{"compound": "(100)-oriented Be16Mg4S3Se17 surface", "space_group": "P-4m2", "method": "r2SCAN+rVV10", "E_surf [J/m2]": 0.70}
{"compound": "AlB2GaO6", "space_group": "R-3", "system": "temperature: 300", "method": "Boltzmann equation in PET-MAD, on a structure that the potential relaxed and DFT didn't", "coherence (tunnelling) conductivity normalised to total κ_L at room temperature (BTE, MLIP force constants) [%]": 2.12, "four-phonon scattering fraction for heat-carrying phonons at room temperature (BTE, MLIP) [%]": 3.6, "phonon MFP at 50% of cumulative κ_L at room temperature from the Boltzmann transport equation with an MLIP [nm]": 42.2, "a-axis lattice thermal conductivity at room temperature (BTE, machine-learned potential) [W/m·K]": 18.33, "MLIP-BTE κ_l ∥ b at room temperature [W/m·K]": 18.33, "lattice contribution to the c-axis thermal conductivity at room temperature from Boltzmann transport theory with a machine learning potential (MLP) [W/m·K]": 17.87}